amorphous In-Zn oxide (In:Zn = 1:1), O atom (neighbours Zn at 1.89 Å (which has 4 O), Zn at 1.98 Å (4 O), In at 2.04 Å (6 O), In at 2.15 Å (6 O)), defect-free, quenched sample 4 | r2SCAN (remark: not checked against measurements; a learned potential made the glass) | initial-state O 1s core-level binding energy shift relative to the O average in the defect-free film 0.22 eV